DFT results

| Compound | Space group | Functional | K$_{0}$ [GPa] |
|---|---|---|---|
| Pd$_{2}$MnPt$_{3}$Ni$_{2}$ | Cmmm, No. 65 | PET-OMat-S (machine-learned potential) | 160 |